Hf4CN (I-4m2); PET-OMAD-S (machine-learned potential) (remark: without LO-TO splitting); highest Γ-point phonon frequency: 614 cm^-1
tetragonal YbNa2Cl4 (I4/mmm); PET-OMat-S (machine-learned potential) (remark: without LO-TO splitting); highest Γ-point phonon frequency: 252 cm^-1
trigonal Ag2Cu3Pt (P-3m1); DFT-r2SCAN (remark: without LO-TO splitting); highest Γ-point phonon frequency: 223 cm^-1
orthorhombic K3FrBr4 (Cmmm), on the lattice of FrRb3Br4; PET-MAD-S 1.6 (machine-learned potential) (remark: without LO-TO splitting); highest Γ-point phonon frequency: 118 cm^-1
monoclinic AlLiMg2Se4 (Cm); MACE-MPA-0 (machine-learned potential) (remark: without LO-TO splitting); highest Γ-point phonon frequency: 386 cm^-1
tetragonal Ga4AsP3 (I-42m); DFT-r2SCAN (remark: without LO-TO splitting); highest Γ-point phonon frequency: 380 cm^-1
orthorhombic Hg4ZnSSe4 (Imm2); Stillinger-Weber (force field) (remark: without LO-TO splitting); highest Γ-point phonon frequency: 405 cm^-1
CdGaSbS (R3m); DFT-PBEsol (remark: without LO-TO splitting); highest Γ-point phonon frequency: 302 cm^-1
LaYCN2O2 (P3m1), at 5 GPa; HISS+SOC (remark: without LO-TO splitting); highest Γ-point phonon frequency: 2228 cm^-1
rhombohedral SnRbAs (R3m); DFT-HSE06 (remark: without LO-TO splitting); highest Γ-point phonon frequency: 218 cm^-1
monoclinic SnMgLi2S4 (P2/m); PET-OMat-S (machine-learned potential) (remark: without LO-TO splitting); highest Γ-point phonon frequency: 346 cm^-1
orthorhombic ZnCd3Se4 (Amm2), +1.2% shear strain between [010] and [100]; DFT-HSE06 (remark: without LO-TO splitting); highest Γ-point phonon frequency: 193 cm^-1
Ag5Sn (R32), +3.6% biaxial strain in the (10-10) plane; DFT-HSE06 (remark: without LO-TO splitting); highest Γ-point phonon frequency: 134 cm^-1
KLi2P (R3m); DFT-PBEsol (remark: without LO-TO splitting); highest Γ-point phonon frequency: 470 cm^-1
MgZr2Ti (P4/mmm); DFT-PBEsol (remark: without LO-TO splitting); highest Γ-point phonon frequency: 253 cm^-1
rhombohedral AlGa4AsSb4 (R3m); PET-OMAD-S (machine-learned potential) (remark: without LO-TO splitting); highest Γ-point phonon frequency: 323 cm^-1